Computed values

* 4H-SiC, nearest-neighbor Nᵢ–Nᵢ pair, 4H polytype, charge 0, C1 symmetry, atom: the defect's N with the longer distance to its nearest C, with 2 C and 1 Si as neighbours: r2SCAN maximum eigenvalue of the atom's 3×3 on-site Hessian block (all other atoms frozen) 62.5 eV/Å², middle eigenvalue of the on-site force-constant matrix with all other atoms held fixed 30.6 eV/Å², smallest eigenvalue of the on-site force-constant matrix with all other atoms held fixed 6.29 eV/Å²